{"compound": "gaseous BeI⁺", "system": "singlet, cation of: beryllium monoiodide", "method": "ωB97X-D3(BJ)", "Be–I interatomic distance [angstrom]": 2.068}